DFT results

trigonal Al₂CuNi₃Hf₂ in No. 156, V_Al⁰ defect (next to 6 Ni), relative to the pure elements, supercell of 32 atoms / DFT (PBEsol) / energy of formation: 3.46 eV
Ti3Ag4 in I4/mmm / DFT (PBEsol) / average volume per atom: 16.4 Å³ per atom
Nb, (111)-oriented slab, approximately 11 Å thick / HSE06 hybrid DFT / E_vac − E_F: 4.19 eV
monoclinic Rb₂TeO₂F₄(110) surface in No. 12, d_slab = 10.4 Å / r²SCAN+D4 / ionization energy: 5.93 eV
triclinic Mg₂Sr₂Sb₃ in No. 2, V_Sr⁰ defect (11-fold site), relative to the pure elements, supercell of 28 atoms / DFT (PBEsol) / energy of formation: 3.95 eV
orthorhombic Cd₂Ba(110) surface in No. 74, d_slab = 11.0 Å / r²SCAN+rVV10+SOC / density of electronic states g(E) within roughly 0.2 eV on either side of the Fermi level: 0.752 states/eV per atom
tetragonal Cs₂N₃Cl in No. 127 / HSE06 hybrid DFT / E_f: -0.75 eV per atom
tetragonal GaZn₂Ru₄Ge in No. 123, Si_Ge defect, site fraction 1/4 / r2SCAN meta-GGA / ΔE_sub: -0.86 eV
SrLa5In4 in P4/mmm, Ga substituting for In (site 2 of 2), 1 in 16 / AM05 / density of electronic states g(E) within roughly 0.4 eV on either side of the Fermi level: 1.044 states/eV per atom
monoclinic ZrLi₂Rb₂Te₄ in No. 5, V_Li⁰ defect (site 2 of 2), supercell size: 36 atoms / r2SCAN meta-GGA (remark: doubtful: the moment doesn't fit the electron count, so bands are partly filled on this k-mesh) / net spin magnetisation per cell: 0.500 μ_B / largest local magnetic moment (spin contribution): 0.062 μ_B
trigonal PtSrTeO₆(112̄0) surface in No. 149, d_slab = 5.2 Å / HISS / ionization energy: 7.95 eV
triclinic Pd₃Mg₉Sr in No. 2, V_Pd⁰ defect (next to 10 Mg), supercell size: 26 atoms / r2SCAN meta-GGA / density of electronic states g(E) within roughly 0.4 eV on either side of the Fermi level: 0.430 states/eV per atom
Sr4In2Ga, (10-11) film, about 14 Å thick (on the ordered crystal's own axes), with Ba for the outermost Sr / optB88-vdW / E_vac − E_F: 1.75 eV
tetragonal Si₄CGe₃ in No. 115, As_Ge defect (site 1 of 2), site fraction 1/12 / AM05 (remark: doubtful: it includes the strain energy of another functional's geometry) / ΔE_sub: -0.08 eV
monoclinic Pb₂HgBr₄(001) surface in No. 12, d_slab = 7.2 Å / r2SCAN meta-GGA / ionization energy: 6.51 eV
orthorhombic Cu₂V in No. 71 / DFT (PBEsol) (remark: doubtful: it relaxed to a cell whose proportions differ from the given one's by over 8%) / density of electronic states g(E) within roughly 0.4 eV on either side of the Fermi level: 0.880 states/eV per atom